First-principles data

| compound | case | method | remark | result |
|---|---|---|---|---|
| HfO2 in the polar orthorhombic Pca2_1 structure doped with Sn at 3.12% of cation sites and containing uncompensated O vacancies at 3.12% of O sites | stress-free, one quasi-random Hf31SnO62 cell | HSE06 on r2SCAN+rVV10 geometries | not checked against measurements | calculated band gap (counting any defect levels) 2.52 eV |
| polar orthorhombic (Pca21) ZrO2 with Ba on 3.12% of the cation sites and compensating vacancies on 1.56% of the O sites | (111) film at +1% biaxial strain, one quasi-random Zr31BaO63 cell | HSE06 on r2SCAN+rVV10 geometries | not checked against measurements | calculated band gap (counting any defect levels) 5.29 eV |
| polar orthorhombic (Pca21) Hf0.5Zr0.5O2 with Sc on 12.5% of the cation sites and compensating vacancies on 3.12% of the O sites | (001) film at +2% biaxial strain, one quasi-random Hf14Zr14Sc4O62 cell | r2SCAN+rVV10 | not checked against measurements | calculated band gap (counting any defect levels) 4.02 eV |
| monoclinic (P21/c) HfO2 with Ba on 3.12% of the cation sites and compensating vacancies on 1.56% of the O sites | clamped to the polar phase's (001) plane at 0% biaxial strain, in its own lowest orientation, one quasi-random Hf31BaO63 cell | HSE06 on r2SCAN+rVV10 geometries | not checked against measurements | calculated band gap (counting any defect levels) 5.71 eV |
| non-polar orthorhombic (Pbcn) HfO2 with Zr on 50% of the cation sites, with the dopants filling adjacent cation planes in turn, normal to the polar phase's a axis | stress-free, Hf16Zr16O64 cell | r2SCAN+rVV10 | - | calculated band gap (counting any defect levels) 5.11 eV |
| rutile TiO2 with 1 Lu for Ti and 1 F for O in 8 formula units | lowest arrangement found, stress-free, space group Imm2 | GGA-PBEsol | not checked against measurements; 4f levels left out | calculated band gap 2.11 eV |
| P21/c monoclinic phase of HfO2 with Ca dopants at 3.12% of cation sites and charge-neutralizing O vacancies at 1.56% of sites | clamped to the polar phase's (111) plane at -2% biaxial strain, in its own lowest orientation, one quasi-random Hf31CaO63 cell | HSE06 on r2SCAN+rVV10 geometries | not checked against measurements; the monoclinic phase is strongly distorted | calculated band gap (counting any defect levels) 5.50 eV |
| polar orthorhombic (Pca21) HfO2 with Sc on 6.25% of the cation sites and Ta on 6.25% of the cation sites | stress-free, one quasi-random Hf28Sc2Ta2O64 cell, uniform polarization reversal through the tetragonal structure | HSE06 on r2SCAN+rVV10 geometries | - | calculated band gap (at the transition state) 5.54 eV |
| Ge-doped wurtzite Al0.67Sc0.33N with Ge on 12.5% of cation sites and charge-compensating vacancies on 4.17% of cation sites | stress-free, one quasi-random Al24Sc16Ge6N48 cell, lowest unconstrained path found for polarization reversal in 48 formula units | HSE06 on r2SCAN+rVV10 geometries | - | calculated band gap (at the transition state) 3.49 eV |
| polar orthorhombic (Pca21) Hf0.25Zr0.75O2 with uncompensated vacancies on 4.69% of the O sites | stress-free, one quasi-random Zr24Hf8O61 cell, uniform polarization reversal through the tetragonal structure | HSE06 on r2SCAN+rVV10 geometries | - | calculated band gap (at the transition state) 1.94 eV |
| W-doped monoclinic Hf0.5Zr0.5O2 (P21/c) with 6.25% of cation sites doped and charge-compensating cation vacancies on 3.12% of cation sites | stress-free, one quasi-random Zr15Hf14W2O64 cell | HSE06 on r2SCAN+rVV10 geometries | not checked against measurements | calculated band gap (counting any defect levels) 3.90 eV |
| antipolar Pbca phase of ZrO2 with 12.5% of the cations replaced by Ge, layer by layer, in adjacent cation planes normal to the b axis of the ferroelectric phase | stress-free, Zr28Ge4O64 cell | LDA | not checked against measurements | calculated band gap (counting any defect levels) 3.43 eV |